Computed values

- the gas-phase protolysis GeCl2I2 + HI → GeClI3 + HCl: ωB97X-D3(BJ) length of the first reactant's germanium–chlorine bond undergoing reaction 2.12 angstrom, Ge–Cl Mayer bond order in the first reactant (reacting bond) 1.08, q(Ge) (Hirshfeld, reactant 1) 0.31 e, length of the reacting H–I bond in the second reactant 1.61 angstrom, H-I Mayer BO (reacting bond, reactant 2) 0.99
- dissociation of adsorbed Al(CH2CHCH2)(C2H5)2 into adsorbed Al(C2H5)2 and CH2CHCH2 on the Al-terminated Ni2Al3(10-11) surface: harmonic transition-state theory on RPBE//rev-vdW-DF2 log10(k_f/s⁻¹) at 200 °C 12.9, log10(k_f/s⁻¹) at 300 °C 12.9, log10(k_f/s⁻¹) at 400 °C 12.9, log10(k_rev/s⁻¹) at 300 °C, per site at unit coverages 7.6, log10 of the reactive uptake coefficient per gas-surface collision at T = 300 °C 0.0
- gaseous Hf(NMe2)3(O2CH), name: tris(dimethylamido)(formato)hafnium: ωB97X-D3(BJ) E_ZPE 7.338 eV
- c-BN, complex formed by the B vacancy and a C dopant on a N site (V_B–C_N), charge -1, spin 1/2, about Cs symmetry, nucleus: N with 3 B at 1.48 to 1.50 Å, 2.76 Å from the atom with the most spin: hybrid DFT (HSE06) isotropic ¹⁴N hfcc -12.7 MHz, dipolar hyperfine coupling T of ¹⁴N (A∥ = A_iso + 2T) -2.86 MHz, quadrupolar coupling constant C_Q for nitrogen-14 -2.48 MHz, asymmetry parameter η 0.09, net spin within the atom's Voronoi cell -0.046 electrons, s contribution to the site's PAW-sphere spin magnetisation -0.005 electrons
- interstitial H near the interface of Al2O3 on Al0.25Ga0.75N(0001), 2.4 Å into the Al0.25Ga0.75N from interface 2, the N face, (000-1), of Al0.25Ga0.75N against Al2O3, bonded to 1 N at charge +1, bonded to 2 Al + 1 Ga at charge -1, Fermi level at the VBM of Al0.25Ga0.75N, against H2 molecules: DFT (r2SCAN) (remark: one site in one model; not checked against measurements) formation energy of the +1 charge state -1.04 eV, formation energy of the 0 charge state 2.84 eV, formation energy of the -1 charge state 4.24 eV
- α-AlF3(01-12) at its fivefold site, ligand transfer F* + CCl4 → Cl* + CFCl3, which hands Cl to a top Al atom (originally bonded to 5 F), 1.92 nm² cell: RPBE//r²SCAN+rVV10 (remark: not checked against measurements; the ligand ends on another atom) overall reaction energy, separated reactants to separated products 0.20 eV, desorption energy (E_des) of the gas-phase product -0.90 eV
- Ge-Ge bond of the germanium cluster model Ge(GeH3)3-GeH3 undergoing oxidation by H2O2 plus NH3 in aqueous solution, 3 further explicit waters, etchant at 1 mol/L, its parts already together, one-step oxidation: ωB97M-V/C-PCM//B3LYP-D4 (remark: this method missed its lab check; probably too high, as this functional overestimates saddles with a long O-O bond; ωB97M-V's barriers for Ge and SiGe are far above those from measured etch rates) Δ‡G at 25 °C (greatest increase from the reactants or any preceding local minimum) 155.6 kJ/mol, log10 of the reaction rate per bond in 1/s from the Eyring equation at 25 °C with the preassociated etchant complex at 1 M -14.5
- Ti(0001) (clean surface), surface Ti atom (bonded to 10 Ti, and to C, O and Co of the adsorbate; 0.3 Å below the adsorbate-free surface's top heavy atom) beside the adsorbed product of the step CoCp(CO)2 → Co(C5H5)(CO)* + CO*, coverage 0.84 per nm²: r²SCAN+rVV10 (remark: the product may have lower forms) shortest Ti-Ti bond distance 2.63 angstrom, length of the longest titanium–titanium bond 3.63 angstrom, Ti–C bond length to the adsorbate 2.12 angstrom, Ti–O bond length to the adsorbate 2.19 angstrom, Ti–Co bond length to the adsorbate 2.50 angstrom
- amorphous indium gallium zinc oxide with an atomic ratio of In:Ga:Zn = 1:1:2, Zn atom (neighbours O at 1.87, 1.91 and 1.96 Å; nearest metal Ga at 3.02 Å; 2.51 Å from the defect) at an O vacancy with one H 2.2 Å away (charge 0; as H on metal; the missing O was bonded to 2 Ga and 1 Zn; the metals nearest to the vacant site are Ga at 1.9 Å, Zn at 2.5 Å, Ga at 2.7 Å, Zn at 3.1 Å and Zn at 3.2 Å): DFT (r2SCAN) (remark: not checked against measurements; a learned potential made the glass; the isotropic part lacks core polarization; this form is never the stable one in HSE06) ⁶⁷Zn isotropic hf coupling 21.9 MHz, principal value of A(⁶⁷Zn) with the smallest magnitude 18.5 MHz, intermediate-magnitude principal value of the ⁶⁷Zn hyperfine tensor 20.1 MHz, ⁶⁷Zn HFC tensor principal value of greatest magnitude 27.0 MHz
- 4H-SiC (space group P63mc), S on Si's site next to a vacancy of Si, in the lowest form on its migration path: hybrid DFT (HSE06) (remark: a rival form or path lies close; not checked against measurements) trace of the relaxation volume tensor for q = +1, E_F at the VBM -9.4 Å^3, relaxation volume ΔV_rel of the +1 charge state, Fermi energy at the conduction band edge -9.0 Å^3
- anion-doped polar o-Hf0.5Zr0.5O2 with 3.12% of the anion sites occupied by N and 1.56% of the O sites vacant as charge compensation, (001) film at 0% biaxial strain, one quasi-random Hf16Zr16O61N2 cell, uniform polarization reversal with oxygen crossing the cation planes, through Pbcm: r²SCAN+rVV10 mean distance moved by the anions relative to the cations 0.708 angstrom, effective anion charge averaged over the switching path -2.02 e
- HfO2 (space group Pca21), complex formed by an Y dopant on a Hf site and an Y dopant on a Hf site (Y_Hf–Y_Hf), charge -1, spin 1/2, about C1 symmetry, nucleus: O with 3 Hf at 2.05 to 2.28 Å, 2.37 Å from the atom with the most spin: DD-PBE0 on HSE06 geometries (remark: this charge is never the stable one; the electron may be partly the host's own) isotropic ¹⁷O hyperfine constant A_iso -34.3 MHz, ¹⁷O dipolar hyperfine coupling T (A∥ = a_iso + 2T) -43.0 MHz, ¹⁷O quadrupolar coupling constant C_Q -4.19 MHz, net spin within the atom's Voronoi cell 0.261 electrons
- vacant O site near the junction of GeO2 with the (110) surface of Ge, 4.4 Å into the amorphous GeO2 from interface 1, at a site bonded to 2 Ge: HISS (remark: one site in one model; one charge is only metastable; the same calculation in HSE06 missed its lab check) (+2/0) charge transition level above the Ge VBM -0.38 eV, (+1/0) charge transition level above the Ge VBM -0.98 eV
- interstitial O near the interface of amorphous Hf0.5Zr0.5O2 on amorphous SiO2, 5.8 Å into the amorphous Hf0.5Zr0.5O2 from interface 2, bonded to 2 O at charge +2, bonded to 1 Hf + 2 Zr at charge -2: DFT (r2SCAN) (remark: one site in one model; its depth differs with its charge; the same calculation in HSE06 missed its lab check) effective correlation energy U for defect charge q = +1 -0.26 eV, effective correlation energy U for defect charge q = 0 1.16 eV
- Nb(CH3)3Cl2(ads) → Nb(CH2)(CH3)2Cl2(ads) + H(ads) on Si-terminated NbSi2(10-12) at an H precoverage of 9.8 nm⁻², 1.53 nm² cell: harmonic transition-state theory on r²SCAN+rVV10//rev-vdW-DF2 (remark: the same calculation in rev-vdW-DF2 missed its lab check on clean surfaces' barriers; the surface itself rearranges; the layer rearranges into a higher form than its reference, and a lower one may exist; may be too fast, as any rise to the separated fragments isn't counted) log10 of the unblocked reaction probability per gas-surface encounter at 300 °C (no blocking by the layer) -6.1
- aqueous oxidation of the Si-Si bond of SiF3-SiH2CH3 (a cluster model of carbon-doped silicon) by peracetic acid, 3 further explicit waters, etchant at 1 mol/L, multistep oxidation: ωB97M-V/C-PCM//B3LYP-D4 (remark: this method missed its lab check) Δ‡G at 25 °C (greatest increase from the reactants or any preceding local minimum) 67.9 kJ/mol, common logarithm of the transition-state theory (TST) rate per bond per second in 1 molar etchant at 25 °C 0.9
- Mo(110) (clean), band of the twist of CH2 bonded to C and three Mo (mixed with the rock of CH3 bonded to C; antisymmetric deformation of CH3 bonded to C; one mode per cell) at the reacting site before the step Et* + H* → C2H6 (earlier: C2H6 dissociates at a bond to H), 1.1 nm² cell: r²SCAN+rVV10 relative contribution of the named vibration to the band 55 %
- amorphous In-Ga oxide (In:Ga = 3:1), O atom (neighbours In at 2.11 Å (which has 5 O), In at 2.14 Å (5 O), In at 2.25 Å (5 O), In at 2.55 Å (5 O); 2.35 Å from the defect) at an O vacancy (charge +2; the missing O was bonded to 3 In; nearest metals In at 2.2 Å, In at 2.3 Å, In at 2.4 Å, Ga at 3.6 Å and Ga at 3.8 Å): HSE06 on r²SCAN geometries (remark: such values missed their lab check; a learned potential made the glass; includes a lasting rearrangement of the glass) C_Q (e²qQ/h) of ¹⁷O 4.50 MHz, electric field gradient asymmetry parameter 0.60
- gaseous Cr(CO)5(NCMe), name: (acetonitrile)pentacarbonylchromium: r²SCAN-D4//ωB97X-D3(BJ) (remark: not checked against measurements; the ion may have a lower form) adiabatic EA (anion relaxes to weakly associated fragments) 1.42 eV
- AlN(0001) with three NH2 and one NH3 per four outermost Al atoms, one on each, C atom (in C5HF6O2, which has no bond to the surface; bonded to 3 F and C; one of 2 alike) of reacted hexafluoroacetylacetone (enol) (split into C5HF6O2 (with no bond to the surface) and H (on N)), coverage 1.00 per nm²: r²SCAN ΔSCF on r²SCAN+rVV10 geometries (remark: not checked against measurements; the slab has an unscreened polarization field; other products may be lower) C 1s binding energy shift referenced to gas-phase 1,1,1,5,5,5-hexafluoro-2,4-pentanedione (C bonded to 3 F and C), mean over 2 such atoms -3.07 eV, initial-state part of the C 1s shift (relative to C bonded to 3 F and C in gaseous Hhfac, a mean over 2 such atoms) -2.04 eV, final-state (screening) part of the C 1s shift (relative to C bonded to 3 F and C in gaseous Hhfac, a mean over 2 such atoms) -1.03 eV
- Si-I, complex formed by substitutional Al and substitutional Al (Al_Si–Al_Si), net spin 1 μB at charge -1 and 0 μB at charge -2: DD-r²SCAN (remark: the pair isn't bound at some charges; such barriers missed their lab check, and real ones can be far lower) classical electron capture barrier at charge -1 from the configuration coordinate diagram 0.01 eV, Marcus barrier for electron capture in charge state -1 0.01 eV, non-radiative hole-capture barrier by Marcus theory, starting from charge state -2 0.98 eV
- R3m γ-InSe with 2% Zn_In (Zn concentration 3.4×10²⁰ cm⁻³), bulk layered crystal, periodic array of neutral dopants, site beside 3 Se and 1 In (in its layer's lower half, along z), at the undoped r2SCAN+rVV10 lattice, site symmetry 3m, no spin-orbit coupling: TASK on r²SCAN+rVV10 geometries (remark: the same calculation in HSE06 missed its lab check; another form is close in energy, and other methods may prefer it) computed change in E_g on adding as many holes to the undoped host in jellium 0.012 eV, blue shift of the absorption edge of the undoped host at the same hole concentration in jellium 0.478 eV, optical effective mass m*_opt of the dopant-free host with as many holes and a uniform neutralizing background 0.528 m0, unscreened free-carrier plasma energy of the dopant-free host under p-type jellium doping to the same carrier concentration 0.942 eV
- amorphous In-Ga-Zn oxide (In:Ga:Zn = 3:2:1), In atom (bonded to 5 O; 3.94 Å from the defect) at an O vacancy (charge +2; the missing O was bonded to 1 In and 2 Ga; nearest metals Ga at 1.7 Å, In at 2.3 Å, Ga at 2.9 Å, Ga at 3.0 Å and In at 3.5 Å): LAK on r²SCAN geometries (remark: such values missed their lab check, which had only other elements; a learned potential made the glass) nuclear quadrupole interaction constant C_Q(¹¹⁵In) -176 MHz
- amorphous Ga-Zn mixed oxide with a molar Ga-to-Zn ratio of 5:1, O atom (bonded to 3 Ga; 2.49 Å from the defect) at an O vacancy holding one H (charge +1; as H on metal; the missing O was bonded to 3 Ga; nearest metals Ga at 1.6 Å, Ga at 2.0 Å, Ga at 3.0 Å, Ga at 3.1 Å and Zn at 3.3 Å): DFT (r2SCAN) (remark: not checked against measurements; a learned potential made the glass; includes a lasting rearrangement of the glass; without the cell's charged background, about 0.2 eV higher per unit of positive charge; with the core hole its sign may differ) O 1s binding energy shift without final-state effects, relative to the O average in the defect-free film 0.39 eV, change in the atom's initial-state O 1s binding energy on introducing the defect 0.07 eV
- a free-standing (110) film of 6 cation layers cut from tetragonal (P42/nmc) ZrO2, indexed on a 3.6 × 3.6 × 5.2 Å cell, with 1 × (O replaced by NH) on each face per 26 Å² cell: one-shot HSE06 on r²SCAN+rVV10 orbitals and geometries (remark: not checked against measurements; the bare film is only metastable; it may have no barrier to the lower form; only metastable) energy of reaction of the bare film with NH3 to release H2O, per O replaced by NH (exothermic if negative) 0.923 eV
- HfSiO4 (space group I41/amd), B on Si's site next to B on Si's site, charge -1, spin 1/2, about C1 symmetry, nucleus: Si with 4 O at 1.62 to 1.63 Å, 3.21 Å from the atom with the most spin: r²SCAN on HSE06 geometries (remark: this charge is never the stable one) net spin within the atom's Voronoi cell -0.001 electrons
- aqueous [Ge(C6H4O2)2(OH)2]²⁻, octahedral, singlet, ligand bound by 4 phenolic O; ligand, in any protonation state: catecholate: ωB97M-V/SMD//B3LYP-D4 with no outer waters IAO net charge q(Ge) 1.64 e, mean intrinsic atomic orbital charge per catecholate ligand -1.26 e, average OH ligand charge (IAO) -0.56 e, most positive H atomic charge (IAO) 0.382 e
- GaSb (F-43m) with Se on 6.25% of the Sb sites (1.1×10²¹ cm⁻³), periodic array of neutral dopants, at the undoped r2SCAN+rVV10 lattice, no spin-orbit coupling: HSE06 on r²SCAN geometries (remark: not checked against measurements) electron–dopant scattering potential (rms matrix element × cell volume) for states 1.03 Å⁻¹ apart and 0.17 eV from the band edge 98 eV Å³
- ordinary Si-Si bond in the interfacial region of SiO2 on relaxed Si0.25Ge0.75(001), 0.7 Å into the Si0.25Ge0.75 from interface 2, total charge 0, reaction: Si-Si + NH3 → Si-NH2 + H-Si: r²SCAN+rVV10 (remark: one path at one site in one model; an end point may not be fully relaxed; the path dips below its start; not checked against measurements) ΔE‡ (forward) 1.84 eV, reaction energy, ΔE -0.26 eV
- bare C-type (bixbyite) Y2O3(111), etch step *Y + *OH + HCl(g) → *Y-Cl + H2O(g) (HCl turning OH into H2O; once the site has reacted with 1 HCl), 1.94 nm² cell: r²SCAN+rVV10 E_HOMO − E_vac of the slab before reaction -5.76 eV, lowest unoccupied level of the slab relative to the vacuum level before reaction -2.25 eV, out-of-plane dipole change per cell at the transition state (relative to the surface before reaction, positive outwards) -0.35 e Å
- amorphous indium gallium zinc oxide with an atomic ratio of In:Ga:Zn = 4:1:1, In atom (bonded to 6 O; 3.61 Å from the defect) at interstitial H (charge -1; as H on metal; nearest metals Ga at 1.6 Å, In at 2.8 Å, In at 3.1 Å, In at 3.3 Å and Ga at 3.3 Å): LAK on r²SCAN geometries (remark: such values missed their lab check, which had only other elements; a learned potential made the glass; usually not the lowest form at this charge) nuclear quadrupole interaction constant C_Q(¹¹⁵In) 143 MHz
- Ge-Ge bond-breaking attack of HF2⁻(aq) on the GeH2(GeH3)-GeH3 cluster model of germanium, 1 further explicit water, etchant at 1 mol/L, direct path with no adduct: PBE0-D3(BJ)/SMD//B3LYP-D4 (remark: this method missed its lab check; with so few waters the separated reactants lie too high, so the etchant seems too reactive) relative Gibbs energy of the pre-reactive complex (25 °C, separated reactants as zero) 32.0 kJ/mol, Gibbs energy of the transition state relative to the separated reactants (2 Ge-F bonds form, Ge-Ge breaks and H transfer, 25 °C) 151.4 kJ/mol, relative Gibbs energy of the post-reaction complex (25 °C, separated reactants as zero) 58.4 kJ/mol